Simulation summary

When AsO4Pd in No. 15 is calculated with r2SCAN, the VB1–VB2 splitting in the spin channel of the VBM is 0.00 eV.
We ran r2SCAN+U on FeLi4O6Si in No. 5 and found that its VB1–VB2 splitting in the spin channel of the VBM is 0.53 eV.
We ran r2SCAN on the copper cadmium neptunium oxide CuCdNp2O8 in No. 65 and found that its VB1–VB2 splitting in the spin channel of the VBM is 0.01 eV.
We ran r2SCAN+U on Cr2Ge2O7 in C2/m and found that its VB1–VB2 splitting in the spin channel of the VBM is 0.04 eV.
We ran r2SCAN+U on BaFeGdNiO5 in No. 99 and found that its VB1–VB2 splitting in the spin channel of the VBM is 1.06 eV.
When the thallium iron gold chloride TlFe2AuCl8 in No. 2 is calculated with r2SCAN+U+rVV10, the VB1–VB2 splitting in the spin channel of the VBM is 0.01 eV.
We ran r2SCAN+U on Rb2FeO4 in Pnma and found that its VB1–VB2 splitting in the spin channel of the VBM is 0.00 eV.
When H7K4O18P4Ru2 in No. 14 is calculated with r2SCAN, the VB1–VB2 splitting in the spin channel of the VBM is 0.00 eV and the depth of the opposite-spin valence-band top below the VBM is 0.62 eV.
We ran r2SCAN+U+rVV10 on the potassium mercury manganese chloride KHg2MnCl8 in No. 2 and found that its VB1–VB2 splitting in the spin channel of the VBM is 0.03 eV.
We ran r2SCAN+U on the titanium vanadium oxide Ti3V2O9 in No. 15 and found that its VB1–VB2 splitting in the spin channel of the VBM is 0.03 eV.
We ran r2SCAN+rVV10 on the potassium plutonium iodide KPuI6 in No. 148 and found that its VB1–VB2 splitting in the spin channel of the VBM is 0.00 eV.
We ran r2SCAN+U on the aluminum chromium oxide AlCrO3 in No. 148 and found that its VB1–VB2 splitting in the spin channel of the VBM is 0.00 eV.
We ran r2SCAN on the cesium copper zirconium fluoride Cs2Cu3ZrF12 in No. 11 and found that its VB1–VB2 splitting in the spin channel of the VBM is 0.00 eV and its depth of the opposite-spin valence-band top below the VBM is 0.21 eV.
When Mn4N12P6S in No. 217 is calculated with r2SCAN, the VB1–VB2 splitting in the spin channel of the VBM is 0.02 eV.
We ran r2SCAN on Cu2Na2O11Si4 in No. 2 and found that its VB1–VB2 splitting in the spin channel of the VBM is 0.11 eV.
We ran r2SCAN+U on the calcium manganese oxide CaMn2O4 in No. 2 and found that its VB1–VB2 splitting in the spin channel of the VBM is 0.65 eV.
When the cerium holmium sulfide CeHo3S6 in No. 11 is calculated with r2SCAN, the VB1–VB2 splitting in the spin channel of the VBM is 0.00 eV and the depth of the opposite-spin valence-band top below the VBM is 0.84 eV.
We ran r2SCAN on the sodium lead neptunium sulfide Na3Pb2NpS6 in No. 12 and found that its VB1–VB2 splitting in the spin channel of the VBM is 0.08 eV.
We ran r2SCAN+U on LiFe3O4 in P-1 and found that its VB1–VB2 splitting in the spin channel of the VBM is 0.45 eV.
When IrO6RbSb in No. 149 is calculated with r2SCAN, the VB1–VB2 splitting in the spin channel of the VBM is 0.10 eV.
When the bismuth scandium iridium oxide BiSc2IrO8 in No. 65 is calculated with r2SCAN, the VB1–VB2 splitting in the spin channel of the VBM is 0.18 eV.
When Br2Cl4OsTl2 in No. 12 is calculated with r2SCAN+rVV10, the VB1–VB2 splitting in the spin channel of the VBM is 0.42 eV.
We ran r2SCAN+U on the sodium terbium molybdenum oxide Na3TbMo2O6 in No. 12 and found that its VB1–VB2 splitting in the spin channel of the VBM is 0.04 eV.
We ran r2SCAN+U+rVV10 on the rubidium strontium cobalt bromide RbSrCo2Br8 in No. 2 and found that its VB1–VB2 splitting in the spin channel of the VBM is 0.01 eV.